harmonic transition-state theory on RPBE//rev-vdW-DF2 gives the elementary step CCN* + * → C2* + N* on tetragonal MoSi₂(112) with Si termination (remark: the surface itself rearranges; a much lower path may exist) a log10 of the backward rate constant in s⁻¹ (300 °C, per site at unit coverages) of 0.1.